First-principles data

Calculations on adsorbed SO₂ on amorphous SiO₂ at an OH coverage of 4.1 groups per nm² (coverage 0.69 per nm², reacted: 1 of its O on 1 Si, its S on 1 O, inserted into a surface bond, and in the surface 1 Si-O bond opened) with HSE06-D3//r²SCAN+rVV10 (remark: the same calculation in r2SCAN+rVV10 missed its lab check; one small patch, and a learned potential made the glass; the surface is metastable, as it has a lower form; other products may be lower) yield a reactive adsorption energy relative to the gas-phase molecule (negative = exothermic) of -0.91 eV. With rev-vdW-DF2//r²SCAN+rVV10, we obtain for N₂H₄/Si(100)-p(2×2), clean surface with buckled dimers (coverage 0.85 per nm², reacted: split into 2 × NH2 (on Si), 1 N-N bond opened) (remark: the same calculation in r2SCAN+rVV10 missed its lab check; other products may be lower) a reactive adsorption energy relative to the gas-phase molecule (negative = exothermic) of -4.25 eV.